Computed values

amorphous Si3N4 with 4.3 NH2 and 4.3 NH per nm², reaction [C5H7O2]* + Ru(cymene)(chd) → [C5H7O2]Ru(cymene)* + chd (Ru(cymene)(chd) = (1,3-cyclohexadiene)(p-cymene)ruthenium) at a full inhibitor layer of acetylacetone (enol) (bound by Hacac + NH2* → C5H7O2* + NH3; 3.4 per nm²), less one molecule per cell,, 1.16 nm² cell, gas at 10 Pa | transition-state theory on HSE06-D3(BJ)//r2SCAN+rVV10 (remark: not checked against measurements; from a constrained structure, not a true saddle; its edge-sharing tetrahedra may be unusually reactive; one patch of a glass that a learned potential made; the products lie above the transition state; the slab has a lower form; with estimated vibrations) | lg of the reactive collision probability at the surface at 250 °C: -25.6
bare W(110), reaction [C5H7O2]* + WF6 → F* + [C5H7O2]WF5* at a full inhibitor layer of acetylacetone (enol) (bound by Hacac → C5H7O2* + ½ H2; 2.7 per nm²), 1.48 nm² cell, gas at 10 Pa | transition-state theory on rev-vdW-DF2//r2SCAN+rVV10 (remark: not checked against measurements; the adsorbed precursor is ionized, so this holds only at about one per cell; with estimated vibrations) | Arrhenius activation energy of the surface reaction starting from the adsorbed state at 400 °C: 1.66 eV | log10 of the forward rate constant from the adsorbed state (s⁻¹) at 400 °C: -1.4 | log₁₀ of the forward reaction rate per surface site (s⁻¹) at 400 °C, back reaction ignored: -9.0
clean TiN(100) surface, reaction CCTBA → Co2(CO)6* + C6H10* (CCTBA = dicobalt hexacarbonyl tert-butylacetylene) at a full inhibitor layer of aniline (bound by aniline → C6H6N* + ½ H2; 4.5 per nm²), at a gas pressure of 10 Pa, in a 1.78 nm² simulation cell | transition-state theory on r2SCAN+rVV10 (remark: not checked against measurements; a surface atom is drawn up, over an unknown barrier; from a constrained structure, not a true saddle; its electronic state is in doubt; the inhibitors move aside, over an unknown barrier; with estimated vibrations) | log10 of the first-order pre-exponential factor for reaction of the adsorbed species in s⁻¹ at 250 °C: 12.9 | log10 of the forward rate constant from the adsorbed state (s⁻¹) at 250 °C: -40.9
non-crystalline SiO$_2$ with 4.1 surface OH groups per square nanometer, reaction O-H* + MoCl5 → O-MoCl4* + HCl at a full inhibitor layer of (dimethylamino)dimethyl(octyl)silane (bound by SiMe2(nOct)(NMe2) + H* → SiC10H23* + C2H7N; 2.8 per nm²), in-plane cell area 1.45 nm² | rev-vdW-DF2//r2SCAN+rVV10 (remark: not checked against measurements; a higher saddle may lie on the way; an unconfirmed saddle; one patch of a glass that a learned potential made; the slab has a lower form) | transition-state level, with the zero of energy at the separated reactants: 2.82 eV | activation barrier from the adsorbed state: 3.62 eV | inhibitor-induced shift in transition-state energy (inhibited minus uninhibited surface, each at its best site): 3.13 eV